Computed values

crystal & symmetry & case & functional & remark & result & lab value \\
\hline
Ag-Cu-Al compound AgCuAl3 & P-3m1 & (11-20) facet, 8.4 Å slab & HSE06 & doubtful: it includes the strain energy of another functional's geometry & γ_surf 0.8 J m-2 & - \\
C2Nb3P2Ti(11-20) surface & P3m1 & 8.1 Å slab & HSE12s & - & D(E) averaged from about 0.2 eV below to about 0.2 eV above EF 0.406 states/eV per atom & - \\
CdCu2GeTe4 & I-42m & cadmium-site platinum, site fraction 1/4 & HSE06 & doubtful: it includes the strain energy of another functional's geometry & substitution energy E_sub 1.5 eV & - \\
Y2Pd5Si2 & P4/mmm & As substituting for Si, 1 in 8 & PBEsol & - & substitution energy E_sub 0.3 eV & - \\
In4GaAs5 (indium gallium arsenide) & I-4 & (100) facet, 9.5 Å slab & r2SCAN+SOC & doubtful: it includes the strain energy of another functional's geometry & γ_surf 0.9 J m-2 & - \\
Au2LiO4P & I-4 & - & PBEsol & - & D(E) averaged from about 0.4 eV below to about 0.4 eV above EF 0.429 states/eV per atom; largest normal-mode wavenumber at the simulation cell's Brillouin-zone center 934.2 cm-1 & - \\
Zr3Te & P4/mmm & (110) surface, 5.2 Å film & r2SCAN & - & γ_surf 1.2 J m-2 & - \\
Zr-Ti-Pd compound ZrTi3Pd12 & P4/mmm & - & v2-sregTM & - & D(E) averaged from about 0.4 eV below to about 0.4 eV above EF 0.818 states/eV per atom & - \\
B2 MnNi & Pm-3m & - & WC & - & D(E) averaged from about 0.4 eV below to about 0.4 eV above EF 0.727 states/eV per atom; spin polarization P close to the Fermi level -47.27 %; largest on-site spin moment 3.443 μ_B & - \\
Sc3Pd2Al3Si (scandium palladium aluminum silicide) & P-62m & (10-10) facet, 12.2 Å slab & r2SCAN+SOC & - & γ_surf 1.6 J m-2 & - \\
Sc3GaO & P63/mmc & (10-10) surface, 15.8 Å film & HSEsol & - & D(E) averaged from about 0.2 eV below to about 0.2 eV above EF 0.740 states/eV per atom & - \\
2H-tungsten disulfide & P6_3/mmc & - & HSE06+D3(BJ) & - & calculated largest energy gap near the Fermi level 1.292 eV; calculated energy gap between occupied and unoccupied states 1.292 eV & band gap = 1.4 eV (2H, bulk, indirect) \\
BaPdP (barium palladium phosphide) & P-6m2 & neutral barium antisite on the palladium site, 24-site supercell & WC & doubtful & D(E) averaged from about 0.4 eV below to about 0.4 eV above EF 0.376 states/eV per atom & - \\
palladium(0001) surface & R-3m & 4.5 Å slab & rVV10 & - & work function φ 5.5 eV & Pd (Fm-3m): work function = 5 eV (photoelectric) \\
Cu4La3O2P4 & I4/mmm & neutral phosphorus antisite on the copper site, 26-site supercell & N12 & - & D(E) averaged from about 0.4 eV below to about 0.4 eV above EF 0.205 states/eV per atom & - \\
CdCsCuSSe & C2/m & - & vdW-DF2 & - & electron effective mass m* 0.30 m_0 & - \\
HfTiP (hafnium titanium phosphide) & P31m & neutral phosphorus vacancy (next to 6 Hf and 3 Ti), 27-site supercell & optB88-vdW & - & D(E) averaged from about 0.4 eV below to about 0.4 eV above EF 0.729 states/eV per atom & - \\
γ-CuTi-type AgTi & - & titanium-site magnesium, site fraction 1/16 & PET-OMat-S (machine-learned potential) & - & substitution energy E_sub 0.6 eV & - \\
Nb-Au-Zn compound NbAu2Zn3 & P4/mmm & - & HISS & - & calculated electronic band gap 0.0 eV & - \\
InAlSb2 (indium aluminum antimonide) & R3m & neutral antimony vacancy (next to 1 Al and 3 In), 32-atom supercell, referenced to the pure elements & vdW-DF2 & doubtful: it includes the strain energy of another functional's geometry & formation energy 0.8 eV & - \\
SbSiV & P4/nmm & neutral silicon antisite on the antimony site, 24-atom supercell, referenced to the pure elements & PBEsol & - & formation energy 0.1 eV & - \\
Rh-Pt compound RhPt3 & Pm-3m & - & r2SCAN & - & a 3.906 Å; theoretical density 19.18 g/cc; average nearest-neighbor distance 2.762 Å; shortest interatomic distance 2.762 Å & - \\
MgPb3S2Se2 & R3m & Sb substituting for Pb (next to 6 S), 1 in 12 & PBEsol & - & calculated energy gap between occupied and unoccupied states 0.000 eV & - \\
Sr-Mg-Pt-Ga compound SrMgPtGa2 & Imm2 & (100) facet, 8.7 Å slab & LDA & - & work function φ 3.8 eV & - \\